Computed values

bare α-Al₂O₃ (0001) substrate, F atom (bonded to Mo, and to Al of the surface; one of 2 alike) of intact adsorbed MoF6, adsorbed at an areal density of 0.73/nm²; r²SCAN+rVV10 (remark: partly dissociated, with a bond stretched by over 18%; at best metastable, as a reacted form is lower; a bond of the surface opens); bond length F-Mo: 2.15 Å; bond length F-Al (to the surface): 1.77 Å; height above the adsorbate-free surface's top heavy atom: 2.0 Å